PBEsol on HSE06 geometries predicts that the N(O)-Zn(Sn) associate in tetragonal rutile tin dioxide (charge 0, spin 1/2, about C1 symmetry, nucleus: Sn with 5 O at 2.02 to 2.11 Å and 1 N at 2.16 Å, 2.16 Å from the atom with the most spin) (remark: the isotropic part lacks core polarization) has an a_iso(¹¹⁹Sn) of 287 MHz and an anisotropic ¹¹⁹Sn hyperfine coupling constant b (A∥ = a + 2b) of 6.96 MHz.